Calculations on chalcopyrite copper indium ditelluride ((110) in-plane biaxial strain of -1.5%) with BEEF-vdW yield a strain energy of 3.385 meV/atom and a mean in-plane normal stress in the tension-positive convention of -1.116 GPa. With DFT (r2SCAN), we obtain for monoclinic SnCu2MgSe3Te in Cm, #8 a unit cell dimension a of 8.369 Å, a b of 8.343 Å, a lattice parameter c of 7.148 Å, a crystallographic density Dx of 5.183 g/cm³, a mean nearest-neighbour (NN) spacing of 2.485 Å and a conventional unit-cell parameter β of 125.4 °. Calculations on Mg3Te2S in Cc (at 1 GPa) with DFT (r2SCAN) yield a unit cell dimension a of 7.520 Å, a b of 13.06 Å, a lattice parameter c of 7.485 Å, a crystallographic density Dx of 3.444 g/cm³, a mean nearest-neighbour (NN) spacing of 2.560 Å and a min. Te–1NN distance of 2.758 Å. Calculations on BaSrAuAs in F-43m (on the lattice of BaSrAuSb) with LMBJ yield a calculated electronic band gap of 0.95 eV.